We ran SCAN on ZnSnS2 [No. 99] (remark: doubtful: it includes the strain energy of another functional's geometry) and found that its ΔE_f is -0.34 eV atom⁻¹. When CoAl2 [No. 139] is calculated with GGA-PBEsol, the ΔE_f is -0.43 eV atom⁻¹. We ran r²SCAN on Sn2SrCaNb4O12 [No. 139] (remark: doubtful: it includes the strain energy of another functional's geometry) and found that its ΔE_f is -2.51 eV atom⁻¹. We ran revTPSS on CuSe [Fm-3m] and found that its ΔE_f is -0.03 eV atom⁻¹. In the lab, CuSe (P63/mmc) shows a formation enthalpy of -39.5 kJ/mol (298 K). We ran DFT-LDA on Sn4S3Se5 [No. 8] (ordered Cm structure with 46% unlike-atom pairs) (remark: doubtful: it includes the strain energy of another functional's geometry) and found that its ΔE_f is -0.41 eV atom⁻¹. We ran RPBE on CdSiCS [No. 156] and found that its ΔE_f is 0.13 eV atom⁻¹. We ran PET-OMat-S (machine-learned potential) on MoVS4 [No. 187] (remark: doubtful: it includes the strain energy of another functional's geometry) and found that its ΔE_f is -0.86 eV atom⁻¹. When Zr3Co3Ge2Si [No. 174] is calculated with GGA-PBEsol, the ΔE_f is -0.77 eV atom⁻¹. When LiScTa [No. 194] is calculated with GGA-PBE, the ΔE_f is 0.37 eV atom⁻¹. When Hg2SeTe [No. 156] is calculated with GGA-PBE, the ΔE_f is -0.15 eV atom⁻¹. When Fe2Pt3Ni3 [No. 99] is calculated with PET-OMat-S (machine-learned potential), the ΔE_f is -0.15 eV atom⁻¹. We ran GGA-PBEsol on breithauptite (NiSb) and found that its ΔE_f is -0.32 eV atom⁻¹. Experimentally, NiSb (P63/mmc) has a formation enthalpy of -20 kcal/mol (298 K). When HgZnS2 [No. 156] is calculated with GGA-PBE (remark: doubtful: it includes the strain energy of another functional's geometry), the ΔE_f is -0.45 eV atom⁻¹. We ran GGA-PBE on CsYTi2O6 [P4/mmm] and found that its ΔE_f is -2.85 eV atom⁻¹. When Ga2NAs [No. 156] is calculated with GGA-PBEsol, the ΔE_f is -0.11 eV atom⁻¹. We ran PET-MAD-S 1.6 (machine-learned potential) on TiWRu2 [No. 123] and found that its ΔE_f is -0.33 eV atom⁻¹. When SnReS4 [P-6m2] is calculated with PBE+D3(BJ), the ΔE_f is -0.26 eV atom⁻¹. When ScNiO3 [No. 99] is calculated with GGA-PBEsol, the ΔE_f is -1.92 eV atom⁻¹. When AgAuBr2 [No. 156] is calculated with PBE+D3(BJ), the ΔE_f is -0.17 eV atom⁻¹. We ran PBE+U on GdAl3B4O12 [R32] and found that its ΔE_f is -3.24 eV atom⁻¹. When Lu6ZnSnC2 [No. 123] is calculated with WC (remark: doubtful: it includes the strain energy of another functional's geometry), the ΔE_f is -0.54 eV atom⁻¹. We ran GGA-PBE on TiMoRu2 [No. 123] and found that its ΔE_f is -0.26 eV atom⁻¹. When Sr2InVO6 [Fm-3m] is calculated with GGA-PBEsol, the ΔE_f is -2.53 eV atom⁻¹. We ran r²SCAN on InBAsSb [No. 6] and found that its ΔE_f is 0.22 eV atom⁻¹.